Calculated properties

Within r2SCAN on r2SCAN+rVV10 geometries, the reaction Si-O + HCl → Si-Cl + H-O of one molecule with one Si-O bond in amorphous Si4O5N2 network (attack on Si bonded to 2 O and 2 N, cleaving one typical 1.61 Å bond to O that bridges 2 Si at 167°) (remark: the same calculation in r2SCAN+rVV10 missed its lab check on reaction energies; a learned potential made the glass) is found to have a reaction energy ΔE referenced to the isolated molecule and the bare glass, negative if favorable of 1.47 eV. Within rev-vdW-DF2//r2SCAN+rVV10, the reaction O-H* + Co(MeCp)2 → O-Co(MeCp)* + MeCpH (first ligand exchange) on silanol-terminated SiO2(101) in the α-cristobalite structure, αOH = 4.9 OH/nm² (single silanols only) (1.63 nm² surface cell) (remark: not checked against measurements; its electronic state is in doubt) is found to have an E_rxn (separated products vs. separated reactants) of 1.43 eV, a reaction energy at the most stable site found, from separated reactants to separated products of 1.17 eV and a desorption energy of the volatile product of 1.15 eV. H2(ads) → 2 H(ads) on Si-terminated NiSi2(111), Si precoverage 13.0 nm⁻² (surface cell area 1.15 nm²) was studied in r2SCAN+rVV10//rev-vdW-DF2 (remark: not checked against measurements), where its ΔEr (each adsorbed species calculated separately) equals -0.67 eV. Within optB88-vdW//rev-vdW-DF2, the reaction CH2NH2* → CH2* + NH2* on Al-terminated Ni2Al3(10-11) (remark: not checked against measurements) is found to have a ΔEr (each adsorbed species calculated separately) of -1.16 eV. The reaction Al-N + CH3OH → Al-OCH3 + H-N of one molecule with one Al-N bond in amorphous AlN network (single reaction site chosen for low E_product, 1.83 Å bond, first shell of attacked Al: 4 N, of leaving N: 3 Al, θ at N = 116° and 136° relative to the bond) was studied in rev-vdW-DF2 on r2SCAN+rVV10 geometries (remark: the same calculation in r2SCAN+rVV10 missed its lab check on reaction energies; a learned potential made the glass; other bonds change too; the search is unsure in glasses with a metal; the molecule falls apart with no barrier), where its reaction energy ΔE referenced to the isolated molecule and the bare glass, negative if favorable equals 1.30 eV. Within optB88-vdW//rev-vdW-DF2, the reaction (Cp)* → cyclo[CCHCHCHCH]* + H* on Ir(100) (remark: not checked against measurements) is found to have a ΔEr (each adsorbed species calculated separately) of 0.60 eV. The ligand transfer F* + SiHCl(CH3)2 → Cl* + SiHF(CH3)2, which hands Cl to a top Y atom (originally bonded to 3 O and 3 F) on fluorinated bixbyite Y2O3(111), with 3.1 F per nm² (1.94 nm² cell) was studied in RPBE//r2SCAN+rVV10 (remark: not checked against measurements), where its reaction energy at infinite separation of both reactants and products equals -0.15 eV, its final-state energy before desorption, relative to the separated reactants equals -0.12 eV and its energy to desorb the gaseous product equals -0.03 eV. Within r2SCAN+rVV10//rev-vdW-DF2, detachment of CF3C(O)CC(CF3)O from the Rh adatom of Rh(CF3C(O)CC(CF3)O)* on Rh(100), with CF3C(O)CC(CF3)O remaining on the surface (remark: this method puts whole depositions too far uphill; a bond is so stretched that an adsorbate may be little more than its pieces; a ligand is bound by another atom than usual) is found to have a ΔEr (each adsorbed species calculated separately) of -0.10 eV. Within optB88-vdW//rev-vdW-DF2, the decomposition of chemisorbed or physisorbed HfNF2 to surface-bound HfNF and F on Hf/N-terminated HfN(100) (remark: this method puts whole depositions too far uphill) is found to have a ΔEr (each adsorbed species calculated separately) of 0.29 eV. Within r2SCAN+rVV10//rev-vdW-DF2, the reaction Ti(CH3CH(CH2)O)(CH3CH(CH3)O)3* → Ti(CH3CH(CH3)O)3* + CH3CH(CH2)O* on Si/Ti-terminated C54-TiSi2(131) (axes a < b < c) (remark: this method puts whole depositions too far uphill) is found to have a ΔEr (each adsorbed species calculated separately) of -1.41 eV. The reaction OMe* + H* → MeOH (ligand's removal by adsorbed hydrogen; following MeOH → OMe* + H*) on Co(0001) surface, no adsorbates or surface termination groups (0.84 nm² surface cell) was studied in r2SCAN+rVV10 (remark: not checked against measurements), where its E_rxn to fully separated products equals 1.67 eV, its reaction energy to the adsorbed products, before desorption equals 0.97 eV and its desorption energy of the volatile product equals 0.69 eV. The reaction AsH2* → AsH* + H* (decomposition of an adsorbed fragment; the group's H moves to a surface As atom that is three or more bonds from its site) at two bonded surface atoms (In-AsH2 and As-H) on InAs (110) surface, otherwise clean (1.57 nm² surface cell) was studied in r2SCAN+rVV10 (remark: not checked against measurements; the surface rearranged as it relaxed), where its reaction energy ΔE equals 0.88 eV and its ΔE to the best-site product found equals 1.39 eV. the reaction CH3C(O)CHC(CH2)O* → CH3CCHC(CH2)O* + O* on Al/Cu-terminated η2-CuAl(001) (axes b < c < a) was studied in RPBE//rev-vdW-DF2 (remark: not checked against measurements), where its ΔEr (each adsorbed species calculated separately) equals 0.00 eV. Within r2SCAN+rVV10, the etch step *LaBr + *O + HBr(g) → *LaBr-Br + *O-H (HBr splitting its H-Br bond; once the site has reacted with 1 HBr) on bare hexagonal La2O3(0001) (1.20 nm² cell) (remark: not checked against measurements; other bonds change too) is found to have a relative energy of the product at the best site found (separated reactants as zero) of -1.85 eV. Within rev-vdW-DF2, the reaction Cu(dmap)2* + H* → Cu(dmap)* + Hdmap* on Al/Cu-terminated θ-CuAl2(101) (Hdmap: 1-dimethylamino-2-propanol, dmap: 1-dimethylamino-2-propoxide) (remark: this method puts whole depositions too far uphill; a bond is so stretched that an adsorbate may be little more than its pieces) is found to have a ΔEr (each adsorbed species calculated separately) of -0.53 eV. the surface reaction SiH3* → SiH2* + H* on CsCl-type RuSi (110), Ru/Si-terminated, carrying 14.4 Si per nm² beforehand (surface cell area 0.97 nm²) was studied in optB88-vdW//rev-vdW-DF2 (remark: not checked against measurements; the surface itself rearranges), where its ΔEr (each adsorbed species calculated separately) equals -0.15 eV.